Simulation summary

Crystal, Symmetry, Functional, Hyperbolic bandwidth [eV], Average interband contribution to Im(ε) in the 800–2500 nm range
intermetallic CaHg3, "P6_3/mmc, no. 194", DFT (r2SCAN), 0.00, 29
Pt5Sn2, P4/mmm, DFT (r2SCAN), 0.00, 46
CaLaIn2, P4/mmm, DFT (r2SCAN), 0.00, 27
intermetallic ScMgInGa, "Pmmm, no. 47", DFT (r2SCAN), 0.00, 22
intermetallic CuAu2Sn4, "C2/m, no. 12", DFT (r2SCAN), 0.00, 59
Ca2GeN, "Cmcm, no. 63", DFT (r2SCAN), 2.15, 7.2
intermetallic Ti3Ir, "Immm, no. 71", DFT (r2SCAN), 0.00, 39
Ni5IrGa6, C2/m, DFT (r2SCAN), 0.00, 29